Computed values

[r2SCAN+rVV10] a-SiO2 (1.4 free OH nm⁻²), etch step (*O)2SiF2 + HF(g) → (*O)SiF3 + *OH (HF breaking the Si-O back bond; once the site has reacted with 1 HF), at the Si atom initially bonded to two F (1.58, 1.58 Å) and two O (1.59, 1.61 Å), 1.59 Å bond cleaved, 1.45 nm² surface cell (remark: not checked against measurements; one patch of a glass that a learned potential made; one site of one small amorphous model; the surface is metastable, as it has a lower form): reactant adsorption energy (negative if bound) = -0.56 eV
[HSE06-D3(BJ)//r2SCAN+rVV10] otherwise H-terminated Si(110), reaction C2H4(g) → C2H4* (addition to dangling bonds; one C atom bonds to each site) at two top atoms that face each other across a trough (bare Si and bare Si), surface cell area 1.25 nm² (remark: not checked against measurements; one of the step's bonds has already formed): adsorption energy before reaction (negative if bound) = -0.74 eV